Computed values

r2SCAN+rVV10 predicts that a surface Hf atom (bonded to 6 O, and to F of the adsorbate; 3.7 Å below the adsorbate-free surface's top heavy atom) beside intact adsorbed WF6 on amorphous HfO2 with 6.7 F per nm² (coverage 0.84 per nm²) (remark: one small patch, and a learned potential made the glass; the surface is metastable, as it has a lower form; a bond of the surface opens) has a smallest bond length d(Hf–O) of 2.00 angstrom, a distance from Hf to its farthest bonded O neighbor of 2.29 angstrom and a d(Hf–F_ads) of 2.19 angstrom.